Computed values

o-HfO2 in #29, V_O-Al_Hf associate, charge 0, spin 1/2, on the O site with 4 Hf at a mean 2.18 Å, about C1 symmetry, nucleus: Hf with 7 O at 2.06 to 2.25 Å, 3.75 Å from the atom with the most spin
functional: HSE
remark: hardly checked against measurements for such a metal; the electron may be partly the host's own; the orbital term is left out, and may be large; the isotropic part lacks core polarization
isotropic ¹⁷⁷Hf hyperfine coupling a: 14.4 MHz
axial ¹⁷⁷Hf hyperfine coupling b (A∥ = a + 2b): 0.57 MHz

HfO4Zr in #7, O_i-W_Hf associate, polar orthorhombic phase, Hf and Zr in alternate (001) planes, charge -2, spin 1, about C1 symmetry, nucleus: Hf with 8 O at 2.07 to 2.35 Å, 3.5 Å from the atom with the most spin
functional: DD-PBE0 on HSE06 geometries
remark: hardly checked against measurements for such a metal; the isotropic part lacks core polarization
isotropic ¹⁷⁷Hf hyperfine coupling a: 10.2 MHz
axial ¹⁷⁷Hf hyperfine coupling b (A∥ = a + 2b): 0.51 MHz